Calculated properties

HSE06-D3(BJ)//r²SCAN+rVV10 with a CCSD(T) cluster correction run on otherwise H-covered Si(110), reaction AsH2C(CH3)3(g) → AsHC(CH3)3* + H* (dissociative adsorption) at two bonded surface atoms (bare Si and bare Si), 1.25 nm² cell (remark: not checked against measurements) finished: E_ads of the unreacted molecule (negative = bound) = -1.28 eV, product energy referenced to the separated reactants = -2.37 eV